DFT results

* aqueous cleavage of the Si-Si bond of SiF3-SiH2PH2 (a cluster model of phosphorus-doped silicon) by HF, 3 added explicit waters, c(etchant) = 1 mol/L, along the associative path: ωB97M-V/SMD//B3LYP-D4 (remark: this method missed its lab check) relative electronic energy of the pre-reactive complex (separated reactants set to zero) -25.6 kJ mol⁻¹, electronic energy of the first transition state relative to the separated reactants (Si-F forms, Si-O forms and H transfer) -9.2 kJ/mol, electronic energy of the intermediate adduct with respect to the isolated reactants -29.3 kJ mol⁻¹, ΔE$_{el}$ of the second saddle point vs. separated reactants, Si-Si breaks and H transfer 41.4 kJ mol⁻¹, electronic energy of the post-reaction complex with respect to the separated reactants -154.7 kJ mol⁻¹
* aqueous H2O attack, assisted by H$_{3}$PO$_{4}$, on the Si-O bond of the Si(OH)$_{3}$-OSi(CH$_{3}$)$_{3}$ cluster (silylated oxide or low-k film model), 3 added explicit waters, c(etchant) = 1 mol/L, along the associative path: ωB97M-V/SMD//B3LYP-D4 (remark: this method missed its lab check) relative electronic energy of the pre-reactive complex (separated reactants set to zero) -52.7 kJ mol⁻¹, electronic energy change from the isolated reactants to the first TS (silicon–oxygen bond formation and hydrogen transfer) 0.8 kJ mol⁻¹, ΔE$_{el}$ (separated reactants → INT1 adduct) -11.7 kJ mol⁻¹, electronic energy of the transition state involving 2 hydrogen transfers (TS2) referenced to the infinitely separated reactants 28.1 kJ mol⁻¹, ΔE$_{elec}$ of INT2 (adduct) vs. separated reactants -1.3 kJ mol⁻¹, electronic energy of the third saddle point (Si-O breaking) relative to the separated-reactant limit 5.2 kJ mol⁻¹
* OH⁻-induced B–O cleavage of the anionic cluster [BF$_{3}$-OSiH$_{3}$]⁻ (a borosilicate glass model) in water, extra explicit H2O: 3, etchant: 1 mol/L, pathway: direct, no adduct: ωB97M-V/SMD//B3LYP-D4 (remark: this method missed its lab check; continuum solvation is poor at so high a charge) relative electronic energy of the pre-reactive complex (separated reactants set to zero) -30.4 kJ mol⁻¹, electronic energy of the transition state relative to the separated reactants (B-O forms, B-O breaks and H transfer) 137.5 kJ/mol, electronic energy of the post-reaction complex with respect to the separated reactants -59.9 kJ mol⁻¹
* the aqueous cleavage of the Si-Ge bond of Si(OH)3-GeH3 (a cluster model of SiGe) by water (helped by NH3), 3 further explicit waters, etchant at 1 mol/L, associative path: ωB97M-V/SMD//B3LYP-D4 (remark: this method missed its lab check) relative electronic energy of the pre-reactive complex (separated reactants set to zero) -51.1 kJ mol⁻¹, electronic energy change from the separated reactants to the first transition state (forming the Si-O bond) -12.5 kJ mol⁻¹, ΔE$_{el}$ (separated reactants → INT1 adduct) -16.5 kJ mol⁻¹, ΔE(TS2, H transfer) relative to separated reactants -14.2 kJ mol⁻¹, ΔE$_{elec}$ of INT2 (adduct) vs. separated reactants -40.3 kJ mol⁻¹, electronic energy of the third saddle point (Si-Ge breaking) relative to the separated-reactant limit -31.3 kJ mol⁻¹
* Ge-O hydrolysis step in acidic wet etching of GeO$_{2}$ (modeled by the Ge(OH)$_{3}$-OGe(OH)$_{3}$ cluster) with aqueous H$_{3}$O⁺, 6 added explicit waters, c(etchant) = 1 mol/L, along the associative path: ωB97M-V/SMD//B3LYP-D4 (remark: this method missed its lab check; probably too high, as the hydronium must stay beside the bond) relative electronic energy of the pre-reactive complex (separated reactants set to zero) -65.4 kJ mol⁻¹, electronic energy change from the separated reactants to the first transition state (forming the Ge-O bond) -46.3 kJ mol⁻¹, ΔE$_{el}$ (separated reactants → INT1 adduct) -55.9 kJ mol⁻¹, ΔE(TS2, H transfer) relative to separated reactants -35.6 kJ mol⁻¹, ΔE$_{elec}$ of INT2 (adduct) vs. separated reactants -37.7 kJ mol⁻¹, electronic energy change from the separated reactants to transition state 3 (hydrogen transfer) -29.4 kJ mol⁻¹
* the aqueous cleavage of the Si-N bond of Si(NH2)3-NH2 (a cluster model of silicon nitride) by H3PO4, 4 further explicit waters, etchant at 1 mol/L, associative path: ωB97M-V/SMD//B3LYP-D4 (remark: this method missed its lab check) relative electronic energy of the pre-reactive complex (separated reactants set to zero) -80.8 kJ mol⁻¹, electronic energy change from the separated reactants to the first transition state (forming the Si-O bond) -60.8 kJ mol⁻¹, ΔE$_{el}$ (separated reactants → INT1 adduct) -102.3 kJ mol⁻¹, electronic energy of the transition state involving 3 hydrogen transfers (TS2) referenced to the infinitely separated reactants -86.0 kJ mol⁻¹, ΔE$_{elec}$ of INT2 (adduct) vs. separated reactants -164.8 kJ mol⁻¹, electronic energy change from the separated reactants to transition state 3 (hydrogen transfer) -150.9 kJ mol⁻¹
* HF attack on a TaO(OH)$_{2}$-OTaO(OH)$_{2}$ cluster representing Ta$_{2}$O$_{5}$ with Ta–O bond rupture in aqueous medium, no additional explicit waters, 1 M etchant, path with the incoming group binding the metal first: ωB97M-V/SMD//B3LYP-D4 (remark: this method missed its lab check; includes the metal's uptake of water; the metal may hold too few waters; forms with a further bridge, which can be much lower, were left out) relative electronic energy of the pre-reactive complex (separated reactants set to zero) -37.2 kJ mol⁻¹, electronic energy change from the isolated reactants to the first TS (tantalum–fluorine bond formation and hydrogen transfer) -44.6 kJ mol⁻¹, electronic energy change from separated reactants to the intermediate in which the metal has gained a ligand other than water and the bond is still intact -110.5 kJ mol⁻¹, electronic energy of the second saddle point (Ta-O breaking) relative to the separated-reactant asymptote -42.8 kJ mol⁻¹, electronic energy of the post-reaction complex with respect to the separated reactants -51.7 kJ mol⁻¹
* titanium silicate model compound SiF$_{3}$-OTi(OH)$_{3}$ undergoing Si–O cleavage by HF combined with H$_{3}$O⁺ in aqueous medium, 3 more waters included explicitly, 1 mol dm⁻³ etchant with its components already associated, proceeds associatively: ωB97M-V/SMD//B3LYP-D4 (remark: this method missed its lab check; includes the metal's uptake of water; the metal may hold too few waters; forms with a further bridge, which can be much lower, were left out) relative electronic energy of the pre-reactive complex (separated reactants set to zero) -101.9 kJ mol⁻¹, electronic energy ΔE of transition state 1 (2 hydrogen transfers and Si–F bond formation) referenced to the free reactants -80.0 kJ mol⁻¹, ΔE$_{el}$ (separated reactants → INT1 adduct) -131.6 kJ mol⁻¹, E$_{el}$(TS2, Si–O forming) − E$_{el}$(separated reactants) -117.1 kJ mol⁻¹, ΔE$_{elec}$ of INT2 (adduct) vs. separated reactants -136.7 kJ mol⁻¹, electronic energy of TS3 (Si–O bond cleavage and H transfer) relative to separated reactants -100.2 kJ mol⁻¹
* OH⁻-induced Si–Si cleavage of Si(SiH$_{3}$)(OH)$_{2}$-SiH$_{3}$ in water (cluster model for Si), no extra explicit waters, [etchant] = 1 mol/L, by an associative mechanism: ωB97M-V/SMD//B3LYP-D4 (remark: this method missed its lab check; with so few waters the separated reactants lie too high, so the etchant seems too reactive) relative electronic energy of the pre-reactive complex (separated reactants set to zero) -87.8 kJ mol⁻¹, electronic energy change from the separated reactants to the first transition state (forming the Si-O bond) -42.4 kJ mol⁻¹, ΔE$_{el}$ (separated reactants → INT1 adduct) -88.2 kJ mol⁻¹, electronic energy change from the separated reactants to the second transition state, in which the Si–Si bond is cleaved -85.6 kJ mol⁻¹, relative electronic energy of the second intermediate (bond cleaved, new group at the center, separated reactants set to zero) -106.2 kJ mol⁻¹, electronic energy change from the separated reactants to transition state 3 (hydrogen transfer) -90.1 kJ mol⁻¹
* cleavage of the Si-N bond in SiF$_{3}$-NHSiH$_{3}$ (a Si3N4 model cluster) by aqueous F⁻, 4 added explicit waters, c(etchant) = 1 mol/L, along the associative path: ωB97M-V/SMD//B3LYP-D4 (remark: this method missed its lab check) relative electronic energy of the pre-reactive complex (separated reactants set to zero) -36.4 kJ mol⁻¹, electronic energy change from the separated reactants to the first transition state (forming the Si-F bond) -34.7 kJ mol⁻¹, ΔE$_{el}$ (separated reactants → INT1 adduct) -107.5 kJ mol⁻¹, E$_{el}$(TS2, Si–O forming) − E$_{el}$(separated reactants) -71.2 kJ mol⁻¹, ΔE$_{elec}$ of INT2 (adduct) vs. separated reactants -84.8 kJ mol⁻¹, ΔE$_{el}$ for separated reactants → TS3 (2 H transferred) -62.0 kJ mol⁻¹
* oxidation of the Si–H bond in the silicon cluster model Si(SiH$_{3}$)(OH)$_{2}$–H by ClO⁻ in aqueous solution, reactants plus 3 explicit H2O, etchant conc. 1 M, multistep oxidative route: ωB97M-V/SMD//B3LYP-D4 (remark: this method missed its lab check) relative electronic energy of the pre-reactive complex (separated reactants set to zero) -59.0 kJ mol⁻¹, electronic energy change from the separated reactants to the first transition state (forming the Si-O bond) -46.0 kJ mol⁻¹, electronic energy of the intermediate adduct with respect to the isolated reactants -50.5 kJ mol⁻¹, electronic energy of the second transition state relative to the separated reactants (H-O forms, Si-H breaks and O-Cl breaks) -6.3 kJ/mol, electronic energy of the post-reaction complex with respect to the separated reactants -505.1 kJ mol⁻¹
* H$_{3}$O⁺-promoted acid hydrolysis of the Si-Br bond of the halogen-etched Si model cluster Si(SiH$_{3}$)$_{3}$-Br in water, 6 added explicit waters, c(etchant) = 1 mol/L, along the associative path: ωB97M-V/SMD//B3LYP-D4 (remark: this method missed its lab check; probably too high, as the hydronium must stay beside the bond) relative electronic energy of the pre-reactive complex (separated reactants set to zero) -29.8 kJ mol⁻¹, electronic energy ΔE of transition state 1 (2 hydrogen transfers and Si–O bond formation) referenced to the free reactants -15.0 kJ mol⁻¹, electronic energy of the intermediate adduct with respect to the isolated reactants -43.8 kJ mol⁻¹, ΔE(TS2, Si–Br cleavage + H transfer) vs. separated reactants -28.0 kJ mol⁻¹, electronic energy of the post-reaction complex with respect to the separated reactants -45.5 kJ mol⁻¹
* aqueous cleavage of the Si-Si bond of SiH(OH)-SiH$_{2}$ in the ring SiH(OH)(SiH$_{2}$)$_{5}$ (a cluster model of amorphous silicon) by OH⁻, 3 added explicit waters, c(etchant) = 1 mol/L, along the associative path: ωB97M-V/SMD//B3LYP-D4 (remark: this method missed its lab check) relative electronic energy of the pre-reactive complex (separated reactants set to zero) -85.9 kJ mol⁻¹, electronic energy change from the separated reactants to the first transition state (forming the Si-O bond) -38.3 kJ mol⁻¹, ΔE$_{el}$ (separated reactants → INT1 adduct) -71.5 kJ mol⁻¹, electronic energy change from the separated reactants to the second transition state, in which the Si–Si bond is cleaved -67.2 kJ mol⁻¹, relative electronic energy of the second intermediate (bond cleaved, new group at the center, separated reactants set to zero) -92.1 kJ mol⁻¹, electronic energy change from the separated reactants to transition state 3 (hydrogen transfer) -68.4 kJ mol⁻¹
* aqueous hydrolysis of SiH$_{3}$-OH at the Si–O linkage, +3 explicit H2O, pure H2O, associative: ωB97M-V/SMD//B3LYP-D4 (remark: this method missed its lab check) relative electronic energy of the pre-reactive complex (separated reactants set to zero) -21.2 kJ mol⁻¹, electronic energy ΔE of transition state 1 (2 hydrogen transfers and Si–O bond formation) referenced to the free reactants 50.2 kJ mol⁻¹, electronic energy of the intermediate adduct with respect to the isolated reactants 48.7 kJ mol⁻¹, TS2 electronic energy referenced to the free reactants (Si-O bond-breaking step involving 2 H transfers) 49.2 kJ mol⁻¹, electronic energy of the post-reaction complex with respect to the separated reactants -21.2 kJ mol⁻¹
* the aqueous cleavage of the Ge-N bond of GeF3-NHGe(OH)3 (a cluster model of the oxidised surface of a nitride of Ge) by water, 3 further explicit waters, in pure water, associative path: ωB97M-V/SMD//B3LYP-D4 (remark: this method missed its lab check) relative electronic energy of the pre-reactive complex (separated reactants set to zero) -44.7 kJ mol⁻¹, ΔE$_{el}$ (separated reactants → INT1 adduct) -82.9 kJ mol⁻¹, ΔE(TS2, H transfer) relative to separated reactants -79.1 kJ mol⁻¹, ΔE$_{elec}$ of INT2 (adduct) vs. separated reactants -93.1 kJ mol⁻¹, electronic energy change from the separated reactants to transition state 3 (hydrogen transfer) -82.0 kJ mol⁻¹, electronic energy change from the isolated reactants to intermediate 3 (adduct) -108.7 kJ mol⁻¹
* aqueous Hf–N bond scission via acid hydrolysis with H$_{3}$O⁺ in a Hf(OH)$_{3}$-NHHf(OH)$_{3}$ cluster representing the oxidized surface of hafnium nitride, 3 additional explicit water molecules, 1 M etchant, hydrolysis: ωB97M-V/SMD//B3LYP-D4 (remark: this method missed its lab check; includes the metal's uptake of water; the metal may hold too few waters; forms with a further bridge, which can be much lower, were left out) relative electronic energy of the pre-reactive complex (separated reactants set to zero) -280.9 kJ mol⁻¹